Calculated properties

transition-state theory on ωB97M-V//r²SCAN+rVV10 with a CCSD(T) cluster correction predicts that the etch step (*Si)Si(OH)3 + H2O2(g) → *Si(OH) + Si(OH)4(g) (H2O2 breaking the last Si-Si back bond; once the site has reacted with 2 H2O) on Si(100)-(2×1):H with one H on each dimer atom (1.18 nm² surface cell) (remark: r2SCAN+rVV10 missed its lab check on barriers; a lower path may exist) has a log10(rate/s⁻¹) per free site, from the gas at 1 Torr and 25 °C of -10.5, a log10(rate/s⁻¹) per free site, from the gas at 1 Torr and 250 °C of -5.6, a log10(rate/s⁻¹) per free site, from the gas at 1 Torr and 600 °C of -2.8, a log10 k (k in s⁻¹) at 25 °C, starting from the adsorbed state of -6.2, a log10 k (k in s⁻¹) at 250 °C, starting from the adsorbed state of 1.4 and a log10 k (k in s⁻¹) at 600 °C, starting from the adsorbed state of 5.6. transition-state theory on HSE06-D3(BJ)//r²SCAN+rVV10 gives the etch step (*O)SiF3 + CF4(g) → *OCF3 + SiF4(g) (CF4 breaking the last Si-O back bond; once the site has reacted with 2 HF) on amorphous SiO2 with a surface OH density of 4.1 nm⁻² (scission of the 1.60 Å bond at the Si with starting bonds Si-F 1.56, 1.57, 1.57 Å and Si-O 1.60 Å, in-plane cell area 1.45 nm²) (remark: r2SCAN+rVV10 missed its lab check on barriers; one patch of a glass that a learned potential made; one site of one small amorphous model; the surface is metastable, as it has a lower form) a log10(r/s⁻¹) for barrier crossing per vacant site from the gas at 1 Torr and 25 °C of -46.9, a log10(r/s⁻¹) for barrier crossing per vacant site from the gas at 1 Torr and 250 °C of -26.0, a log10(r/s⁻¹) for barrier crossing per vacant site from the gas at 1 Torr and 600 °C of -14.7, a log₁₀ of the surface reaction rate constant k (s⁻¹) from the adsorbed state at 25 °C of -38.8 and a log₁₀ of the surface reaction rate constant k (s⁻¹) from the adsorbed state at 250 °C of -17.1.